Q: What does r2SCAN on r2SCAN+rVV10 geometries give for a surface Al atom (bonded to 3 O, and to Cl of the adsorbate; 0.5 Å above the adsorbate-free surface's top heavy atom) beside the adsorbed product of the step HfCl4 → HfCl3* + Cl* on clean α-Al<sub>2</sub>O<sub>3</sub>(0001) (adsorbate coverage of 0.73 per nm²) (remark: the product may have lower forms)?
A: The ground-state q<sub>Bader</sub>(Al) is 2.47 e and the q<sub>Bader</sub>(Al) with the core hole (hole charge included) is 2.90 e.